Formula, Space group, System, Method, Direction-averaged surface stress (tensile positive) [N/m]
CuNbO3(100) slab, P2_1/c, "top layer O, then CuNbO", r2SCAN meta-GGA, -0.2